DFT results

1. CoPtCuNi (space group P4mm): PBE magnetic moment 0.60 μB per atom
2. Sr2PbTi3O9 (space group P4/mmm), +1% biaxial strain in the (001) plane, other dimensions held: r2SCAN (remark: doubtful) hole mass (harmonic mean over directions) 1.478 m_e